DD-PBE0 on HSE06 geometries gives C substituting for O (C_O) in rocksalt magnesium oxide (charge +2, spin 1, about C2v symmetry, nucleus: Mg with 5 O at 1.90 to 2.16 Å and 1 C at 2.10 Å, 2.1 Å from the atom with the most spin, mean of 2 alike) (remark: this charge is never the stable one) a quadrupole coupling eQVzz/h of ²⁵Mg of 9.19 MHz and a net spin on the atom (in its Voronoi cell) of 0.041 electrons.